Computed values

crystal & system & functional & log10 γ (reaction probability per gas-phase collision with the surface, no blocking by the layer, 300 °C) \\
\hline
Si₂H₆* → SiH₃SiH₂* + H* step on PtSi(011) with Si termination, axes b < a < c, and 6.3 Cl per nm² preadsorbed & A = 1.58 nm² & harmonic transition-state theory on RPBE//rev-vdW-DF2 & -17.6 \\